Simulation summary

| crystal | case | functional | remark | alloy formation energy referenced to the corresponding GeI2 and GeBr2 sheets [meV atom⁻¹] |
|---|---|---|---|---|
| GeIBr | sheet | HSE | doubtful: it includes the strain energy of another functional's geometry | 4.806 |
| Ge2IBr3 | sheet | PET-OMAD-S (machine-learned potential) | doubtful: the cell and its end members may not have kept one structure | 1.079 |